DFT results

1. InGaZnO4 with an amorphous structure, O atom (bonded to 2 In and 1 Ga; 3.35 Å from the defect) at an O vacancy (charge 0; the missing O was bonded to 3 In and 1 Ga; nearest metals In at 1.9 Å, In at 2.0 Å, In at 2.5 Å, Ga at 2.5 Å and Ga at 2.9 Å): LAK on r²SCAN geometries (remark: such values missed their lab check; a learned potential made the glass) ¹⁷O NMR quadrupolar coupling parameter C_Q 4.23 MHz